Q: What does MACE-MPA-0 (machine-learned potential) give for the (0001) surface of VCo3 (P63/mmc) (12.0 Å film)?
A: The surface formation energy is 2.32 J/m².

Task: estimate the LDA result for the (001) surface of CdGa2SnO6 (C2/c) (11.1 Å film) (remark: doubtful: it includes the strain energy of another functional's geometry).
Answer: surface formation energy 1.27 J/m²

Q: What does mBEEF give for tetragonal GeSiC (110) (I4<sub>1</sub>md) (t<sub>film</sub> = 3.6 Å) (remark: doubtful: it includes the strain energy of another functional's geometry)?
A: The surface formation energy is 1.39 J/m².

Q: What does r2SCAN+SOC give for monoclinic Ba<sub>2</sub>GaSnAs (010) (P2<sub>1</sub>/m) (t<sub>film</sub> = 6.9 Å) (remark: doubtful: it includes the strain energy of another functional's geometry)?
A: The surface formation energy is 0.69 J/m².

Q: What does PBEsol give for orthorhombic YPdGa<sub>2</sub> (010) (Cmcm) (t<sub>film</sub> = 15.0 Å)?
A: The surface formation energy is 1.29 J/m².

Task: estimate the MACE-MPA-0 (machine-learned potential) result for monoclinic Rh<sub>3</sub>Ni<sub>2</sub>CuAl<sub>6</sub> (001) (C2/m) (t<sub>film</sub> = 6.2 Å).
Answer: surface formation energy 1.55 J/m²

Q: What does PET-OMat-S (machine-learned potential) give for cubic Hf<sub>6</sub>Al<sub>2</sub>N (111) (Fm-3m) (t<sub>film</sub> = 5.0 Å)?
A: The surface formation energy is 1.61 J/m².

Q: What does HSE06 give for tetragonal Ca<sub>2</sub>RhN<sub>2</sub> (001) (I4/mmm) (t<sub>film</sub> = 18.4 Å) (remark: doubtful: it includes the strain energy of another functional's geometry)?
A: The surface formation energy is 0.81 J/m².

Task: estimate the TM result for tetragonal Pd<sub>3</sub>Se (110) (I-4) (t<sub>film</sub> = 14.3 Å) (remark: doubtful: it includes the strain energy of another functional's geometry).
Answer: surface formation energy 1.56 J/m²

Q: What does GAM give for hexagonal TaRuGe (11-20) (P-6m2) (t<sub>film</sub> = 8.5 Å)?
A: The surface formation energy is 2.60 J/m².

Q: What does r2SCAN give for the (10-11) surface of Ir3Zn2 (R-3m) (4.7 Å film) (remark: doubtful: it includes the strain energy of another functional's geometry)?
A: The surface formation energy is 2.25 J/m².

Task: estimate the MS1 result for orthorhombic Sc<sub>2</sub>InN (001) (Cmcm) (t<sub>film</sub> = 11.2 Å) (remark: doubtful: it includes the strain energy of another functional's geometry).
Answer: surface formation energy 1.04 J/m²

Task: estimate the PBEsol result for the (110) surface of MoNi2Al (P4/mmm) (7.6 Å film).
Answer: surface formation energy 2.33 J/m²

Task: estimate the r2SCAN result for rhombohedral AcTlSe<sub>2</sub> (11-20) (R-3m) (t<sub>film</sub> = 6.8 Å).
Answer: surface formation energy 0.69 J/m²

Q: What does HSEsol+SOC give for tetragonal HfRhPtIn (100) (I-4m2) (t<sub>film</sub> = 6.3 Å) (remark: doubtful: it includes the strain energy of another functional's geometry)?
A: The surface formation energy is 2.10 J/m².

Task: estimate the HSE06 result for tetragonal TiVC (100) (I-4m2) (t<sub>film</sub> = 4.1 Å) (remark: doubtful: it includes the strain energy of another functional's geometry).
Answer: surface formation energy 2.05 J/m²